Relaxed structures from a DFT study of SiH3(NMe2) adsorbed on bare WC(0001), ending in W

They can include metastable forms and reference structures, such as a clean host or a free molecule. Learned potentials proposed many of the starting structures, and made any amorphous part.

A slab (C38H9NSiW48), relaxed in r2SCAN+rVV10 with the first 36 atoms held:
97
Lattice="10.0706 0 0 -5.0353 8.7213 0 0 0 29" pbc="T T F"
W 0 0 5
W 5.035 0 5
W 2.518 1.454 5
W 7.553 1.454 5
W 0 2.907 5
W 5.035 2.907 5
W -2.518 4.361 5
W 2.518 4.361 5
W 0 5.814 5
W 5.035 5.814 5
W -2.518 7.268 5
W 2.518 7.268 5
C 1.679 0 6.416
C 6.714 0 6.416
C -0.839 1.454 6.416
C 4.196 1.454 6.416
C 1.679 2.907 6.416
C 6.714 2.907 6.416
C -0.839 4.361 6.416
C 4.196 4.361 6.416
C -3.357 5.814 6.416
C 1.679 5.814 6.416
C -0.839 7.268 6.416
C 4.196 7.268 6.416
W 0 0 7.833
W 5.035 0 7.833
W 2.518 1.454 7.833
W 7.553 1.454 7.833
W 0 2.907 7.833
W 5.035 2.907 7.833
W -2.518 4.361 7.833
W 2.518 4.361 7.833
W 0 5.814 7.833
W 5.035 5.814 7.833
W -2.518 7.268 7.833
W 2.518 7.268 7.833
C 1.679 0 9.252
C 6.714 0.001 9.251
C -0.84 1.454 9.252
C 4.197 1.455 9.252
C 1.679 2.908 9.251
C 6.714 2.909 9.255
C -0.841 4.361 9.253
C 4.197 4.361 9.256
C -3.357 5.814 9.255
C 1.68 5.814 9.252
C -0.84 7.268 9.252
C 4.198 7.267 9.253
W 0.002 0 10.668
W 5.037 0.001 10.667
W 2.518 1.455 10.668
W 7.552 1.457 10.673
W -0.002 2.908 10.668
W 5.037 2.909 10.671
W 2.519 4.361 10.673
W 7.551 4.361 10.675
W -0.002 5.814 10.668
W 5.037 5.813 10.671
W -2.519 7.265 10.672
W 2.518 7.267 10.669
C 1.678 0 12.1
C -0.836 1.448 12.097
C 4.197 1.448 12.098
C 1.675 2.906 12.097
C 6.719 2.919 12.122
C -0.856 4.358 12.11
C 4.198 4.36 12.121
C 1.674 5.813 12.098
C 6.719 5.8 12.121
C -0.836 7.27 12.096
C 4.198 7.27 12.099
C 1.677 8.717 12.099
W 0.013 2.904 13.45
W 0.011 5.816 13.449
W -0.001 0.007 13.455
W 2.508 1.449 13.456
W 7.571 1.438 13.452
W 5.03 2.884 13.504
W -2.492 4.36 13.538
W 2.478 4.36 13.464
W 5.031 5.835 13.504
W -2.499 7.281 13.451
W 2.509 7.271 13.456
W -0.002 8.715 13.454
H 5.225 2.688 15.317
H 5.205 6.031 15.319
Si 5.475 4.361 15.525
N 7.274 4.358 15.831
H 7.374 2.255 16.096
H -2.697 6.462 16.09
H -1.216 3.139 16.515
H -1.216 5.58 16.513
C 7.762 3.17 16.555
C -2.309 5.548 16.552
H 4.832 4.358 16.872
H 7.437 3.199 17.603
H -2.634 5.523 17.6

A slab (C38H9NSiW48), relaxed in rev-vdW-DF2 with the first 36 atoms held:
97
Lattice="10.1008 0 0 -5.0504 8.7475 0 0 0 29.087" pbc="T T F"
W 0 0 5.015
W 5.05 0 5.015
W 2.526 1.458 5.015
W 7.576 1.458 5.015
W 0 2.916 5.015
W 5.05 2.916 5.015
W -2.526 4.374 5.015
W 2.526 4.374 5.015
W 0 5.831 5.015
W 5.05 5.831 5.015
W -2.526 7.29 5.015
W 2.526 7.29 5.015
C 1.684 0 6.435
C 6.734 0 6.435
C -0.842 1.458 6.435
C 4.209 1.458 6.435
C 1.684 2.916 6.435
C 6.734 2.916 6.435
C -0.841 4.374 6.435
C 4.209 4.374 6.435
C -3.367 5.831 6.435
C 1.684 5.831 6.435
C -0.842 7.29 6.435
C 4.209 7.29 6.435
W 0 0 7.857
W 5.05 0 7.857
W 2.526 1.458 7.857
W 7.576 1.458 7.857
W 0 2.916 7.857
W 5.05 2.916 7.857
W -2.526 4.374 7.857
W 2.526 4.374 7.857
W 0 5.831 7.857
W 5.05 5.831 7.857
W -2.526 7.29 7.857
W 2.526 7.29 7.857
C 1.684 0 9.279
C 6.734 0.002 9.279
C -0.843 1.459 9.279
C 4.21 1.459 9.28
C 1.685 2.917 9.279
C 6.733 2.918 9.282
C -0.844 4.374 9.281
C 4.209 4.374 9.283
C -3.367 5.831 9.282
C 1.685 5.832 9.279
C -0.842 7.289 9.279
C 4.21 7.289 9.28
W 0.001 0 10.701
W 5.051 0.001 10.7
W 2.526 1.459 10.701
W 7.574 1.462 10.705
W -0.002 2.917 10.702
W 5.052 2.918 10.703
W 2.527 4.374 10.706
W 7.574 4.374 10.706
W -0.002 5.831 10.701
W 5.052 5.83 10.703
W -2.527 7.286 10.705
W 2.526 7.289 10.702
C 1.682 0 12.136
C -0.839 1.454 12.134
C 4.211 1.454 12.136
C 1.681 2.914 12.133
C -0.86 4.372 12.148
C 1.681 5.831 12.133
C -0.838 7.29 12.133
C 4.212 7.29 12.137
C 1.682 8.745 12.136
C 6.739 2.93 12.157
C 4.212 4.373 12.157
C 6.739 5.816 12.156
W 0 0.009 13.495
W 7.592 1.444 13.491
W 2.513 1.455 13.496
W 0.015 2.912 13.491
W 5.049 2.894 13.545
W 2.486 4.374 13.502
W 0.013 5.836 13.491
W 5.049 5.851 13.545
W -2.508 7.302 13.49
W 2.514 7.293 13.496
W -0.001 8.741 13.494
W -2.503 4.374 13.578
H 5.246 2.687 15.368
H 5.217 6.057 15.372
Si 5.477 4.373 15.579
N 7.294 4.377 15.879
H 7.405 2.264 16.137
H -2.711 6.492 16.124
H -1.212 3.16 16.57
C 7.788 3.186 16.605
C -2.322 5.575 16.598
H -1.221 5.609 16.565
H 4.83 4.37 16.934
H 7.456 3.209 17.66
H -2.655 5.556 17.653

A slab (C38H9NSiW48), relaxed in vdW-DF2 with the first 36 atoms held:
97
Lattice="10.3133 0 0 -5.1566 8.9315 0 0 0 29.6989" pbc="T T F"
W 0 0 5.12
W 5.156 0 5.12
W 2.579 1.489 5.12
W 7.735 1.489 5.12
W 0 2.977 5.12
W 5.156 2.977 5.12
W -2.579 4.466 5.12
W 2.579 4.466 5.12
W 0 5.954 5.12
W 5.156 5.954 5.12
W -2.579 7.443 5.12
W 2.579 7.443 5.12
C 1.719 0 6.571
C 6.876 0 6.571
C -0.859 1.489 6.571
C 4.297 1.489 6.571
C 1.719 2.977 6.571
C 6.876 2.977 6.571
C -0.859 4.466 6.571
C 4.297 4.466 6.571
C -3.438 5.954 6.571
C 1.72 5.954 6.571
C -0.859 7.443 6.571
C 4.297 7.443 6.571
W 0 0 8.022
W 5.156 0 8.022
W 2.579 1.489 8.022
W 7.735 1.489 8.022
W 0 2.977 8.022
W 5.156 2.977 8.022
W -2.579 4.466 8.022
W 2.579 4.466 8.022
W 0 5.954 8.022
W 5.156 5.954 8.022
W -2.579 7.443 8.022
W 2.579 7.443 8.022
C 1.719 0 9.471
C 6.876 0.002 9.47
C -0.86 1.49 9.471
C 4.298 1.49 9.472
C 1.72 2.978 9.471
C 6.875 2.98 9.476
C -0.862 4.466 9.474
C 4.298 4.466 9.477
C 1.72 5.955 9.471
C 6.875 5.953 9.476
C -0.86 7.442 9.471
C 4.299 7.442 9.473
W 5.158 0.002 10.919
W 2.58 1.49 10.921
W 7.733 1.493 10.924
W -0.003 2.978 10.921
W 5.158 2.98 10.926
W 2.58 4.466 10.926
W 7.732 4.466 10.931
W -0.003 5.954 10.92
W 5.159 5.952 10.926
W -2.58 7.44 10.923
W 2.58 7.442 10.921
W -5.155 8.93 10.92
C 1.718 0.001 12.38
C -0.856 1.483 12.379
C 4.302 1.489 12.384
C 1.715 2.976 12.377
C 6.877 2.99 12.41
C -0.882 4.463 12.398
C 4.303 4.465 12.411
C 6.878 5.939 12.409
C 1.715 5.953 12.378
C -0.856 7.444 12.377
C 4.303 7.438 12.386
C 1.717 8.928 12.379
W 0 0.011 13.768
W 2.564 1.484 13.77
W 7.753 1.468 13.762
W 0.016 2.971 13.766
W 5.152 2.954 13.833
W 2.528 4.466 13.775
W 0.014 5.96 13.766
W 5.153 5.975 13.833
W 2.565 7.448 13.771
W -2.558 7.461 13.76
W -0.001 8.923 13.767
W -2.547 4.465 13.862
H 5.348 2.798 15.683
H 5.324 6.13 15.686
Si 5.56 4.464 15.913
N 7.376 4.465 16.27
H 7.514 2.344 16.55
H -2.806 6.588 16.539
H -1.358 3.255 17.03
C 7.863 3.262 17.023
C -2.455 5.674 17.018
H -1.362 5.685 17.025
H 4.857 4.463 17.227
H 7.496 3.285 18.057
H -2.821 5.654 18.052
